galena (PbS) (space group Fm$\bar{3}$m), N interstitial
functional: r2SCAN+rVV10
Bader charge of the N atom in charge state 0: -1.29 e
Bader charge of the N atom in charge state -1: -1.31 e